{"compound": "monoclinic Sc2CaSe4", "space_group": "P2/m", "method": "HSE06 with spin–orbit coupling", "S (undoped, 900 K) [μV/K]": -120}
{"compound": "monoclinic ordered ZrTe0.5S1.5", "space_group": "C2/m", "method": "r2SCAN with spin–orbit coupling", "remark": "The undoped crystal's own electrons and holes change the coefficient by 10 μV/K or more up to 10¹⁹ per cm³ at 300 K, up to 10²⁰ at 600 K and up to 10²⁰ at 900 K, and the second set's often at heavier doping and lower temperature too. Those values hang on the gap, and on giving electrons and holes the same relaxation time. r2SCAN usually makes a gap too narrow. HSE06 gives these bands a gap of 0.39 eV", "undoped Seebeck coefficient along the third-best conducting direction at 300 K [μV/K]": -318, "undoped Seebeck coefficient along the third-best conducting direction at 600 K [μV/K]": -276, "undoped Seebeck coefficient along the third-best conducting direction at 900 K [μV/K]": -253}
{"compound": "tetragonal Ca4SbAsO", "space_group": "I4mm", "method": "HSE06 with spin–orbit coupling", "intrinsic a-axis thermopower at 900 K [μV/K]": -264, "Sc (undoped, 900 K) [μV/K]": -93}
{"compound": "orthorhombic copper gallium sulfide (CuGaS2)", "space_group": "Pmn21", "method": "r2SCAN with spin–orbit coupling", "remark": "The undoped crystal's own electrons and holes change the coefficient by 10 μV/K or more up to 10¹⁹ per cm³ at 300 K, up to 10²⁰ at 600 K and up to 10²⁰ at 900 K, and the second set's often at heavier doping and lower temperature too. Those values, of which some even have their sign reversed, hang on the gap, and on giving electrons and holes the same relaxation time. r2SCAN can close a real gap. HSE06 gives these bands a gap of 0.73 eV", "Sc (undoped, 300 K) [μV/K]": -76, "Sc (undoped, 600 K) [μV/K]": -71, "Sc (undoped, 900 K) [μV/K]": -66}